Crystal	Symmetry	Case	Functional	Remark	Result
NaCl-type CeSb	-	(110) face, 11.1 Å thick	HSE06	-	net moment 0.51 μB per atom
TiTaNbIr	F-43m	(110) face, 13.4 Å thick	r2SCAN	-	surface energy 2.51 J/m²
CsCuTiSe3	P21/m	-	PET-OMAD-S (machine-learned potential)	-	shear modulus (Hill average) 18.91 GPa; Young's modulus (Hill average) 47.91 GPa; highest zone-centre vibration of the computed cell 285.5 cm⁻¹; Poisson's ratio (Hill average) 0.267; longitudinal speed of sound in a polycrystal 3.325 km/s; transverse speed of sound in a polycrystal 1.875 km/s
Rh4Pt	I4/m	(101) surface, 9.7 Å film	LDA	-	density of states within about 0.2 eV of the Fermi level 1.614 states/eV per atom
FePd2Cu	-	(100) film, approximately 8 Å in thickness, {110}-oriented in the parent tetragonal frame, zinc in place of the outermost copper	HISS	doubtful: the cells may be in different spin or electronic states, so their differences needn't come from the stated change	density of states within about 0.2 eV of the Fermi level 0.213 states/eV per atom; spin polarisation near the Fermi level -16.13 %; largest spin moment on one atom 3.633 μB
Hf2Ge	I4/mcm	substitutional lanthanum impurity at the hafnium site, 1/16 substitution	HSE06	-	substitution energy 1.88 eV
MgHfZrZn	P4mm	(110) face, 10.9 Å thick	BLYP	-	work function 2.75 eV
Sr4BiTe2Br	I4/mmm	substitutional iodine impurity at the bromine site, 1/4 substitution	HSE06	-	calculated widest gap near the Fermi level 1.640 eV; calculated gap between filled and empty levels 1.640 eV